Calculated properties

With PBEsol, we obtain for InGa2PAs2 in Cm, no. 8 a m_e* of 0.03 m0.
Calculations on MgBeHg2Te4 in I-42m with PBEsol yield a m_e* of 0.07 m0.
With GAM, we obtain for MgPbSSe in C2/m, no. 12 (remark: doubtful) a m_e* of 0.34 m0.
Calculations on ZnTa2O6 (zinc tantalate) in P42/mnm, no. 136 with r2SCAN+D3(BJ) yield a m_e* of 1.44 m0.
With PBEsol, we obtain for In2MnZnF6 in Fm-3m a m_e* of 0.42 m0.
With r2SCAN, we obtain for K2PdS2 in Cmc21, no. 36 a m_e* of 0.80 m0.
Calculations on Sr2Au2SSeF2 in P4mm, no. 99 with EV93 yield a m_e* of 0.36 m0.
With r2SCAN, we obtain for K2TaBiO6 in Fm-3m, no. 225 a m_e* of 0.27 m0.
Calculations on CdHg2ZnTe4 in Pm, no. 6 with r2SCAN yield a m_e* of 0.04 m0.
Calculations on ScTaO4 (scandium orthotantalate) in P21/c, no. 14 with PBEsol yield a m_e* of 0.64 m0.
Calculations on In2Ga2SSe3 in Cm with r2SCAN+D3(BJ) yield a m_e* of 0.18 m0.
With PBEsol, we obtain for TlCdInBr6 in P312, no. 149 a m_e* of 0.84 m0.
With HSE06, we obtain for RbBeAs in P-6m2, no. 187 a m_e* of 0.28 m0.
Calculations on AgZn2AlSeS3 in Cm, no. 8 with r2SCAN yield a m_e* of 0.20 m0.
With r2SCAN, we obtain for Zn3V2O8 in P-1 a m_e* of 2.63 m0.
With AM05, we obtain for TiSi5C6 in P3m1 a m_e* of 1.21 m0.
With r2SCAN, we obtain for Au3AlGa2O6 in C2/m, no. 12 a m_e* of 0.45 m0.
Calculations on Ba3In4O9 in R3, no. 146 with mBEEF yield a m_e* of 0.29 m0.
With rVV10, we obtain for AlClIBr in P1, no. 1 a m_e* of 0.91 m0.
With PBEsol, we obtain for CaMg2Sb2 in C2/m, no. 12 (remark: doubtful) a m_e* of 0.29 m0.
Calculations on NaMgIrH6 in F-43m, no. 216 with r2SCAN yield a m_e* of 0.49 m0.
Calculations on Te2As2S in R-3m with TASK yield a m_e* of 0.13 m0.
Calculations on HgCd2ZnTe4 in I-4 with PBEsol yield a m_e* of 0.03 m0.
Calculations on Ba4MgS5 in R-3m with PBEsol yield a m_e* of 0.45 m0.